Simulation summary

Within r²SCAN, Ag$_2$O$_3$ in Fdd2 is found to have a B$_0$ of 95 GPa.

Within r²SCAN+rVV10, Pt$_3$Ca$_2$O$_8$ (0001) in R$\bar{3}$m is found to have an EA (semi-local DFT) of 1.68 eV and an ionisation potential from a semi-local functional of 3.10 eV.

A Br interstitial defect in HfY$_4$N$_5$ in I4/m was studied in r²SCAN (remark: with one N atom pushed out of its site, with the framework broken), where its binding energy of an extra bromine atom to the host lattice equals -4.88 eV.

Ta$_3$ZrC$_4$ in C2/m was studied in r²SCAN, where its magnetic moment per atom equals 0.00 Bohr magnetons per atom.

Within r²SCAN+rVV10, against HSE06's band edges, S vacancy in Li2Pb2S3 in R-3m is found to have a depth of the donor charge transition level from the CBM of 0.92 eV and an energy separation between the deepest defect level and the nearest band edge of 0.83 eV.

inverse trirutile WCr$_2$O$_6$ was studied in r²SCAN+U, where its shear modulus equals 115 GPa and its Young's modulus of elasticity equals 296 GPa.

Within HSE06, zincblende MgS is found to have a calculated lowest direct bandgap of 4.55 eV.

ZrSnO4 in P2/c was studied in r²SCAN, where its mean atomic volume equals 12.2 Å³ per atom.

NbCu$_3$Se$_2$S$_2$ (110) in Cmm2 was studied in HSE06, as a correction to r²SCAN+rVV10, where its ionization potential from the HSE06 hybrid functional equals 5.11 eV and its EA (HSE06, most stable surface) equals 2.81 eV.

Mo$_2$MgO$_4$ in Fd$\bar{3}$m was studied in r²SCAN+U+rVV10, where its B$_0$ equals 161 GPa.

TaGe (010) in Cmcm was studied in r²SCAN, where its work function φ equals 4.15 eV.

TlPdBa in Pbcm was studied in r²SCAN, where its magnetic moment per atom equals 0.00 Bohr magnetons per atom.

OsAg$_2$Br$_6$ in R$\bar{3}$ was studied in r²SCAN+rVV10, where its shear modulus equals 9 GPa and its Young's modulus of elasticity equals 25 GPa.

Within the study of adsorption in HSE06 (starting from r²SCAN's structures), the (100) surface of LaIr4B4 in P42/n is found to have a HSE06-calculated hydrogen adsorption energy ΔE_H of -0.43 eV, a HSE06-calculated sulfur adsorption energy ΔE_S of -1.225 eV and a hydrogen adsorption energy minus sulfur adsorption energy with the HSE06 hybrid functional of 0.80 eV.

In$_3$PtNa$_3$O$_8$ in R$\bar{3}$m was studied in r²SCAN, where its mean atomic volume equals 12.9 Å³ per atom.

PdNi$_4$Hf in F$\bar{4}$3m was studied in r²SCAN, where its formation energy equals -0.43 eV atom⁻¹.